Formula & Space group & Theory & Remark & Result \\
\hline
WMoTeSe3 & Pm & rVV10 & - & directional harmonic mean hole mass ⟨1/m$_{h}$*⟩⁻¹ 1.063 m_0; Voigt–Reuss–Hill shear modulus 29.04 GPa; Young's modulus (Voigt–Reuss–Hill average) 72.17 GPa; highest Γ-point phonon frequency of the simulation cell 315.7 cm^-1; mixing enthalpy with respect to P$\bar{6}$m2 WMoSe$_{4}$ and P$\bar{6}$m2 WMoTe$_{4}$ 12.59 meV atom⁻¹; ν (Hill average) 0.243 \\
Sr4SbPBr2 & I-4m2 & DFT (PBEsol) & doubtful & total (electronic + ionic) dielectric constant 14.9 \\